binary-encounter-Bethe (BEB) theory on G0W0 levels//ωB97X-D3(BJ) run on gaseous HfMe4, name: tetramethylhafnium (remark: not checked against measurements) finished: total electron-impact ionization cross section at 70 eV = 18.8 Å², total electron-impact ionization cross section at 100 eV = 18.0 Å², total electron-impact ionization cross section at 200 eV = 13.9 Å², total electron-impact ionization cross section at 500 eV = 8.00 Å², total electron-impact ionization cross section at 1000 eV = 4.81 Å²
HSE06 hybrid DFT run on θ-Al₂O₃, magnesium-nitrogen pair (Mg(Al)–N(O)), charge +1, spin 1/2, on the O site with 3 Al at a mean 1.83 Å and the Al site with 6 O at a mean 1.93 Å, about C1 symmetry, nucleus: Al with 5 O at 1.87 to 1.93 Å and 1 N at 2.10 Å, 2.1 Å from the atom with the most spin (remark: the isotropic part lacks core polarization) finished: isotropic ²⁷Al hyperfine coupling a = -13.1 MHz, axial ²⁷Al hyperfine coupling b (A∥ = a + 2b) = 1.21 MHz
r2SCAN with HSE06 band edges run on ordered Mg₀.₁₂₅Zn₀.₈₇₅Se (space group #216), rhodium on the magnesium site (Rh(Mg)), an ordered alloy (remark: less sure for a partly filled d or f shell; a charge may not be stable; the host's gap may be too narrow) finished: transition level above valence band (+2/+1) = 0.18 eV, transition level below conduction band (+2/+1) = 2.32 eV
RPBE//rev-vdW-DF2 run on HBr adsorbed on the Si-terminated HfSi(210) surface (b < c < a) (remark: the same calculation in rev-vdW-DF2 missed its lab check on binding energies) finished: harmonic free energy of adsorption at 10 Pa (200 °C) = 0.88 eV, harmonic free energy of adsorption at 10 Pa (300 °C) = 1.09 eV, harmonic free energy of adsorption at 10 Pa (400 °C) = 1.30 eV
RPBE on rescaled PBEsol geometries run on TiN (space group Fm-3m), adsorbed atomic Cu on the (100) surface, unreconstructed, with the step along [010], on the vicinal (501) surface with terraces 10.5 Å wide, one Cu per 8.4 Å of step, with Cu at the step, bonded to 1 N of the step's edge, 1 N of the step's foot, 1 Ti beneath the surface and 2 Ti of the step's edge (remark: not checked against measurements) finished: energy relative to its best terrace site = -0.84 eV
transition-state theory with Eckart tunneling on PBE0-D3(BJ)//ωB97X-D3(BJ) run on gas-phase ligand-exchange reaction SiHCl₃ + BBr₃ → SiBrCl₃ + BHBr₂ (remark: not checked against measurements) finished: log10 of the rate constant in cm³ molecule⁻¹ s⁻¹ (100 °C, high-pressure limit) = -27.8, log10 of the rate constant in cm³ molecule⁻¹ s⁻¹ (200 °C, high-pressure limit) = -25.1, log10 of the rate constant in cm³ molecule⁻¹ s⁻¹ (300 °C, high-pressure limit) = -23.4, log10 of the rate constant in cm³ molecule⁻¹ s⁻¹ (400 °C, high-pressure limit) = -22.1
HSE06 ΔSCF on r2SCAN+rVV10 geometries run on OH-covered β-Ga₂O₃(010) (terminal hydroxyl density 5.8 nm⁻², bridging hydroxyl density 5.8 nm⁻²), surface Ga atom (bonded to 3 O, and to 2 F of the adsorbate; 1.5 Å below the adsorbate-free surface's top heavy atom) beside reacted MoF6 (split into F5MoO (with O from the slab, on Ga) and F (on Ga)), coverage 0.73 per nm² (remark: its lab check passed, but had no case like this; other products may be lower) finished: core-level Ga 2p3/2 binding-energy shift (relative to the substrate's own line) = 0.43 eV
RPBE-D3//r2SCAN+rVV10 run on Si₂H₆/hydroxylated wz-ZnO(0001) with a bridging OH coverage of 5.6 nm⁻², coverage 0.92 per nm², intact (remark: not checked against measurements; the slab has an unscreened polarization field; at best metastable, as a reacted form is lower in r2SCAN+rVV10; a bond of the surface opens) finished: adsorption energy (negative if bound) = -0.86 eV